Task: estimate the DFT (PBE) result for cubic Al3BP4 (P-43m) (remark: doubtful: it includes the strain energy of another functional's geometry).
Answer: mixing enthalpy with respect to F-43m BP and F-43m AlP 161.6 meV/atom